Calculated properties

YOI in No. 166 by DSH → calculated band gap 4.0 eV
Sc3YAl2N6 in P-3m1 by DD-RSH-CAM → calculated band gap 1.3 eV
NiTiCaAs₂ in No. 119 by DFT-LDA → calculated band gap 0.0 eV
Ga₄BP₅ in No. 119 by CAM-B3LYP → calculated band gap 4.2 eV